Simulation summary

With MACE-MPA-0 (machine-learned potential), we obtain for orthorhombic Co2PdSiO4 (Fmm2) (biaxially strained by +1.5% in the (001) plane) a volume of 12.4 Å³/atom. Calculations on rhombohedral MgPbSSe (R3m) with DFT (LDA) yield a hole mass (harmonic mean over directions) of 0.279 m_e. With MACE-MPA-0 (machine-learned potential), we obtain for Sr4Ca2SnGeSe8 (C2/m) (+1.2% shear strain between [001] and [010]) an energy relative to the unstrained cell of 0.562 meV/atom and a shear stress of 0.522 GPa. With MACE-MPA-0 (machine-learned potential), we obtain for CrAg5 (Cmmm) a formation energy of 0.17 eV/atom. With DFT-r2SCAN, we obtain for orthorhombic NbW3C4 (Fmm2) a density of states within about 0.2 eV of the Fermi level of 0.335 states/eV per atom. With DFT-r2SCAN, we obtain for Sr2CN2F2 (P-3m1) (remark: doubtful) a hole mass (harmonic mean over directions) of 6.356 m_e. Calculations on tetragonal CaMg2P2 (I4/mmm) with DFT (LDA) (remark: doubtful: it includes the strain energy of another functional's geometry) yield a formation energy of -0.78 eV/atom. Calculations on rhombohedral ScInSe2 (R-3m) with DFT-HSE06 yield a calculated band gap of 0.54 eV.